Q: What does harmonic transition-state theory on rev-vdW-DF2 give for SiFI3* dissociation to SiI3* and F* on NiSi(010) with mixed Ni/Si termination (indexed with b < a < c) (remark: this method missed its lab check on barriers; an adsorbate has partly split; it probably has a faster way to split; only an estimate, as no saddle converged; a reactant or product has no intact minimum)?
A: The log10 k$_{b}$ (s⁻¹ per site, unit coverages) at 300 °C is 0.4.

Q: What does harmonic transition-state theory on RPBE//rev-vdW-DF2 give for the reaction BH2OC(CH3)(CHC(CH3)(O))* → acac* + BH2* on Rh(100) (acac: acetylacetonate) (remark: further bonds break past the saddle)?
A: The log10 k$_{b}$ (s⁻¹ per site, unit coverages) at 300 °C is 0.6 and the log10 of the reactive sticking coefficient at 300 °C is -10.3.